Calculations on KReCl6 [Fm-3m] with SevenNet-0 (machine-learned potential) yield a ΔHf of -1.1 eV/atom. With HSE06, we obtain for the orthorhombic Pt5Zn2Al(100) surface [Pbam] (d_slab = 5.4 Å) (remark: doubtful: it includes the strain energy of another functional's geometry) a surface energy per unit area of 1.9 J/m2. With SCAN+rVV10, we obtain for MgAsSe3 [R-3] a photon energy at which the absorption coefficient reaches 10 μm⁻¹ of 2.198 eV, an optical reflectivity at a wavelength of 589 nm of 32.21 %, an index of refraction n for 589 nm light of 3.608, an extinction coefficient κ (λ = 589 nm) of 0.231, an index of refraction n for 193 nm light of 2.508 and an extinction coefficient κ (λ = 193 nm) of 1.649. With r2SCAN, we obtain for a Mn-for-Ca substitution in orthorhombic CaGe2O5 [Pbam] (site fraction 1/4) a total magnetization of the cell of 5 Bohr magnetons and a highest spin moment of any atom of 4.471 Bohr magnetons.